According to TASK, the Si-for-C substitution in the near-interface region of the SiO2/4H-SiC(1-100) stack (at a depth of 2.1 Å in the 4H-SiC from interface 2, site bound to 4 Si) (remark: one site in one model; shallow levels aren't counted; includes a wider rearrangement of the stack; its depth differs with its charge) has a stable charge with the Fermi level at the VBM of 4H-SiC of 2 e and a stable charge with the Fermi level at the CBM of 4H-SiC of 0.00 e.